At the PBEsol level, HfTi7Si8 (space group Pm) (-2.4% uniaxial strain along [100]) shows a density of states within about 0.4 eV of the Fermi energy of 0.395 states/eV per atom. According to PBEsol, Co7 Cu1 Ta4 (space group C2/m, #12) (+1% biaxial strain in the (100) plane) has a density of states within about 0.4 eV of the Fermi energy of 1.352 states/eV per atom, a strain energy of 3.626 meV per atom and an avg. in-plane stress (+ = tension) of 4.877 GPa. At the r2SCAN+rVV10 level, α-AgF$_2$ (+3% biaxial strain in the (001) plane, other dimensions held) shows a density of states within about 0.4 eV of the Fermi energy of 0.448 states/eV per atom. At the PBE level, C1 Hf3 N2 (space group C2/m, #12) (C2/m order with 44% unlike pairs) shows a density of states within about 0.4 eV of the Fermi energy of 0.249 states/eV per atom. According to WC, Ag1 F3 Rb1 (space group Pm$\bar{3}$m, #221) (started as Pm-3m) has a density of states within about 0.4 eV of the Fermi energy of 0.254 states/eV per atom. At the LDA level, C3 Ge4 Si5 (space group P3m1, #156) (at 6 GPa) (remark: doubtful) shows a density of states within about 0.4 eV of the Fermi energy of 0.132 states/eV per atom. According to LDA, Hf2 Se8 Ta1 Zr1 (space group P2/m, #10) (+0.5% uniaxial strain along [010]) (remark: doubtful) has a density of states within about 0.4 eV of the Fermi energy of 0.280 states/eV per atom. At the PBE level, N3 Nb1 Ta1 V1 (space group P$\bar{6}$m2, #187) (P-6m2 order with 14% unlike pairs) shows a density of states within about 0.4 eV of the Fermi energy of 0.151 states/eV per atom and an energy relative to the P3m1 ordering of -0.149 meV per atom.